| Compound | Space group | Case | Theory | Remark | Energy of substitution [eV] |
|---|---|---|---|---|---|
| Ti₃Sn | I4/mmm | Nb incorporated on the Ti sublattice (NbTi) (site 1 of 2), site fraction 1/27 | hybrid DFT (HSE06) | - | 0.40 |
| Ti2NbSi2 | P4/mbm | Mn substituting for Ti, 1 in 12 | r²SCAN+rVV10 | doubtful: it includes the strain energy of another functional's geometry | 1.64 |
| Sr₄TiCoO₈ | Cmmm | S incorporated on the O sublattice (SO) (next to 1 Co), site fraction 1/16 | DFT (r2SCAN) | - | 2.43 |
| HfTaNi₆ | P-6m2 | Pt incorporated on the Ni sublattice (PtNi) (site 1 of 2), site fraction 1/18 | hybrid DFT (HSE06) | - | -0.96 |
| Sc₃HfPd₄ | R-3m | Nb incorporated on the Hf sublattice (NbHf), site fraction 1/4 | DFT (r2SCAN) | - | 1.54 |
| HfGeO4 | I41/a | Pd substituting for Hf, 1 in 8 | DFT (r2SCAN) | - | 12.48 |
| thortveitite-type Sc₂Ge₂O₇ | C2/m | Bi incorporated on the Ge sublattice (BiGe), site fraction 1/6 | DFT (r2SCAN) | - | 4.33 |
| Ca₂Pt₄GaSi₃ | C222 | In incorporated on the Si sublattice (InSi) (5-fold site), site fraction 1/9 | DFT (PBEsol) | doubtful | 0.93 |
| Hg₃Zn₄Te₇ | Cm | Cd incorporated on the Zn sublattice (CdZn) (site 4 of 4), site fraction 1/12 | r²SCAN+D4 | - | -0.04 |
| Mg2SiO4 | I41/amd | As substituting for Mg, 1 in 8 | hybrid DFT (HSE06) | - | 7.66 |
| Pd2Se3 | R-3c | Te substituting for Se, 1 in 24 | DFT (r2SCAN) | - | 0.10 |
| ZrTiCu | P4/nmm | Hf incorporated on the Ti sublattice (HfTi), site fraction 1/8 | DFT (PBEsol) | - | 0.01 |
| CaV₂O₆ | C2/m | Cd incorporated on the vanadium sublattice (Cd_V), site fraction 1/6 | hybrid DFT (HSE06) | doubtful: it includes the strain energy of another functional's geometry | 11.85 |
| Tl₂Cu₂ZrS₄ | P-1 | Sb incorporated on the S sublattice (SbS) (3-fold site), site fraction 1/12 | BEEF-vdW | - | 2.53 |
| SrSnTeO₆ | P312 | Nb incorporated on the Sn sublattice (NbSn), site fraction 1/6 | hybrid DFT (HSE06) | doubtful: it includes the strain energy of another functional's geometry | -2.75 |
| Nb₆RuAu | Pm-3 | Co incorporated on the Ru sublattice (CoRu), site fraction 1/4 | DFT (r2SCAN) | - | 1.17 |
| LaYAl₂ | P4/mmm | Ga incorporated on the Al sublattice (GaAl), site fraction 1/16 | r²SCAN+SOC | - | -0.43 |
| Cu2O | Pn-3m | Sn substituting for Cu, 1 in 16 | DFT (r2SCAN) | - | 0.83 |
| Ga₂AlPSb₂ | P1 | As incorporated on the P sublattice (AsP) (next to 3 Al and 1 Ga), site fraction 1/6 | PET-OMat-S (machine-learned potential) | - | 0.06 |
| NaScAg₂Cl₆ | R3 | Au incorporated on the Ag sublattice (AuAg) (site 2 of 2), site fraction 1/8 | DFT (PBEsol) | - | 1.15 |
| L12 Pt₃Al | - | Si incorporated on the Al sublattice (SiAl), site fraction 1/8 | MACE-MPA-0 (machine-learned potential) | - | 1.26 |
| YAlGeO₅ | Pbam | Si incorporated on the Ge sublattice (SiGe), site fraction 1/4 | hybrid DFT (HSE06) | - | -3.07 |
| Hf₂TiN₃ | P2₁/m | S incorporated on the N sublattice (SN) (next to 5 Hf and 1 Ti), site fraction 1/12 | DFT (r2SCAN) | doubtful: two programs disagree under PBEsol | 3.02 |
| Ta2O5 | Cmmm | V substituting for Ta, 1 in 8 | vdW-DF-cx | doubtful: it includes the strain energy of another functional's geometry | 2.57 |